DFT results

With HSE06, we obtain for the complex formed by an O monovacancy and substitutional Ba on the Hf site in monoclinic HfO2 (space group P2_1/c) (charge -1, spin 1/2, on the O site with 3 Hf at a mean 2.08 Å, about C1 symmetry, nucleus: O with 4 Hf at 2.07 to 2.25 Å, 5.52 Å from the atom with the most spin) (remark: the sign means little, as η is near 1) an e²qQ/h for ¹⁷O of 0.87 MHz and an electric field gradient asymmetry parameter of 0.98.